First-principles data

PBEsol ΔSCF on r2SCAN geometries gives Ca on Zr's site next to a vacancy of O in monoclinic ZrO2 (P21/c) (charge -2, on the O site with 3 Zr at 2.05 to 2.16 Å, atom: Ca with 6 O at 2.20 to 2.41 Å, part of the defect) (remark: such values missed their lab check, which had only other elements) a Ca 2p XPS chemical shift vs. Ca on the Zr site (q = -2) of -0.23 eV.
r2SCAN ΔSCF gives Ca on Al's site next to Zr on Al's site in wurtzite AlN (P63mc) (charge 0, atom: Ca with 4 N at 2.19 to 2.23 Å, part of the defect) (remark: such values missed their lab check, which had only other elements) a Ca 2p XPS chemical shift vs. Ca on the Al site (q = -1) of 0.65 eV, an initial-state contribution to the Ca 2p core-level shift relative to substitutional Ca on the Al site in charge state -1 of 0.68 eV and a final-state screening term in ΔE_B(Ca 2p) relative to Ca_Al(q = -1) of -0.03 eV.
HSE06 ΔSCF on r2SCAN geometries predicts that the Hᵢ–Ca_Y center in cubic yttrium oxide (Ia3̄, No. 206) (charge 0, on the Y site with 6 O at 2.28 Å, atom: Ca with 6 O at 2.28 to 2.45 Å, part of the defect) (remark: such values missed their lab check, which had only other elements) has a Ca 2p XPS chemical shift vs. Ca on the Y site (q = -1) of 0.38 eV.